{"compound": "Ca₂Fe₂TaN₅", "space_group": "Cmc2₁, orthorhombic", "method": "r²SCAN", "formation enthalpy [eV/atom]": -0.91}
{"compound": "Ca₈La₄Ni₃Ti₆N₁₈", "space_group": "C2/m, monoclinic", "system": "double counting: fixed, bands: pbesol, kelvin: 600", "method": "PBEsol+DMFT at 600 K with a fixed double counting, paramagnetic", "DMFT-calculated electronic gap of the paramagnet [eV]": 0.0, "effective mass enhancement from dynamical mean-field theory": 2.67, "Sommerfeld constant per formula unit calculated within DMFT [mJ/(mol K²)]": 102.0, "maximum single-axis long-lived local moment of the paramagnetic phase from DMFT [μB]": 0.65, "largest DMFT instantaneous local moment m_inst along the spin quantisation axis [μB]": 1.12}
{"compound": "Sc₂Co₃Si₅", "space_group": "C2/c, monoclinic", "method": "r²SCAN", "modulus of rigidity (G) [GPa]": 90, "Young modulus [GPa]": 229}
{"compound": "TaMoO", "space_group": "P2₁, monoclinic", "method": "r²SCAN", "total magnetic moment per atom [μB/atom]": 0.00}
{"compound": "CoMo₆Te₆", "space_group": "C2/m, monoclinic", "system": "double counting: fixed, bands: r2scan, kelvin: 600", "method": "r2SCAN+DMFT at 600 K with a fixed double counting", "magnetic-ion character at the poorer band edge in DMFT, set to 0 if gapless or if a wide band determines the gap [%]": 0.00}
{"compound": "Ru₃B", "space_group": "P6₃22, hexagonal", "method": "r²SCAN", "total magnetic moment per atom [μB/atom]": 0.00}
{"compound": "Sr2CoPdAs2", "space_group": "P-6m2", "method": "GGA-PBEsol", "density ρ [g/cm3]": 6.13, "decomposition energy (negative if stable) [meV per atom]": 120, "DOS at the Fermi level [per eV per atom]": 0.73}
{"compound": "WCoB", "space_group": "Pnma, orthorhombic", "system": "(101) facet, treated as non-magnetic", "method": "r²SCAN", "workfunction [eV]": 4.88}
{"compound": "Cs₂Cu₃SbF₁₁", "space_group": "Cm, monoclinic", "method": "a learned potential, on a structure that the potential relaxed and DFT didn't", "V_MLIP (MLIP-relaxed geometry, not DFT-relaxed) [Å3/atom]": 16.42, "MLFF formation energy E_form of the MLFF-optimised structure without DFT re-optimisation [eV/atom]": -2.298, "ML-potential decomposition energy (negative if stable, structure relaxed by the potential and not by DFT) [meV per atom]": 22}
{"compound": "Co₂Zn₂Al", "space_group": "I4/mmm, tetragonal", "method": "r2SCAN+rVV10", "density ρ [g/cm3]": 7.71, "decomposition energy (negative if stable) [meV per atom]": 76, "cohesion energy [eV/atom]": 3.60, "DOS at the Fermi level [per eV per atom]": 0.31}
{"compound": "Mn₃Al", "space_group": "P6₃/mmc, hexagonal", "system": "(101̄3) facet", "method": "r²SCAN", "workfunction [eV]": 4.26}
{"compound": "TiIn₂Ge", "space_group": "Pc, monoclinic", "method": "r²SCAN", "total magnetic moment per atom [μB/atom]": 0.00}
{"compound": "Ni₃InP₅", "space_group": "P2₁2₁2₁, orthorhombic", "method": "r2SCAN+rVV10", "calculated electronic band gap [eV]": 0.00}
{"compound": "MgTe", "space_group": "P42/mmc", "experimental value": "MgTe (phase not stated): band gap = 3.6 eV", "method": "HSE06", "calculated electronic band gap [eV]": 0.72}
{"compound": "ZrZnBi2", "space_group": "C2/m", "method": "r2SCAN+rVV10", "atomic volume [Å3/atom]": 24.1}
{"compound": "SrLa2CoO6", "space_group": "Cmmm", "method": "r2SCAN+U", "total magnetic moment per atom [μB/atom]": 0.00}
{"compound": "Ba2C", "space_group": "Fm-3m", "method": "r²SCAN", "atomic volume [Å3/atom]": 28.8}
{"compound": "MgGa2TiO6", "space_group": "P-1", "method": "r2SCAN+rVV10", "total magnetic moment per atom [μB/atom]": 0.00}
{"compound": "ZnMoN₂", "space_group": "R3m, rhombohedral", "method": "r²SCAN", "atomic volume [Å3/atom]": 10.4}
{"compound": "Sb₂TeSe₂", "space_group": "R3m, rhombohedral", "method": "r²SCAN", "electronic contribution to the dielectric constant from r2SCAN": 25.70}
{"compound": "B₂O₃", "space_group": "P3₁21, trigonal", "system": "treated as non-magnetic", "experimental value": "B2O3 (phase not stated): formation enthalpy = -305.3 kcal/mol (298 K)", "method": "r2SCAN+rVV10", "formation enthalpy [eV/atom]": -2.50}
{"compound": "NbCo₂As₃", "space_group": "C2/m, monoclinic", "method": "r2SCAN+rVV10", "formation enthalpy [eV/atom]": -0.27}
{"compound": "NaGaTe₂", "space_group": "Pna2₁, orthorhombic", "method": "r2SCANh", "atomic volume [Å3/atom]": 34.1}
{"compound": "SbO₂", "space_group": "Cm, monoclinic", "system": "treated as non-magnetic", "experimental value": "SbO2 (cervantite, Pna21): density = 6.64 g/cm³; SbO2 (phase not stated): cohesive energy = 4.1853 eV per atom (0 K)", "method": "r²SCAN", "density ρ [g/cm3]": 5.48, "cohesion energy [eV/atom]": 4.09}
{"compound": "Zn₃HfS₅", "space_group": "Pnma, orthorhombic", "system": "treated as non-magnetic", "method": "r2SCAN+rVV10", "density ρ [g/cm3]": 4.91, "cohesion energy [eV/atom]": 4.23}
{"compound": "CdMnGeO₄", "space_group": "Imma, orthorhombic", "method": "r2SCAN+U+rVV10", "formation enthalpy [eV/atom]": -1.80}
{"compound": "antiperovskite MgCo₃C", "method": "GGA-PBEsol", "total magnetic moment per atom [μB/atom]": 0.20}
{"compound": "NiIn₂GeO₆", "space_group": "Pc, monoclinic", "method": "r2SCAN+U", "total magnetic moment per atom [μB/atom]": 0.00}
{"compound": "SrLa₂Re₄O₁₂", "space_group": "Pm, monoclinic", "method": "HSE06", "formation enthalpy [eV/atom]": -2.17}
{"compound": "GdV", "space_group": "Pm3̄m, cubic", "method": "r²SCAN", "atomic volume [Å3/atom]": 23.7}
{"compound": "Ni2Pd6Te", "space_group": "C2/m", "method": "GGA-PBEsol", "remark": "the magnetic order is undecided", "maximum atomic magnetic moment μ_max [μB]": 0.81, "magnetisation μ_0M [T]": 0.21, "modulus of the electron spin polarization P(E_F) [%]": 57, "energy change from FM to the most stable non-FM ordering [meV per magnetic atom]": 2}
{"compound": "ilmenite-type CuVO₃", "space_group": "R3̄, rhombohedral", "method": "r2SCAN+U+rVV10", "density ρ [g/cm3]": 5.42}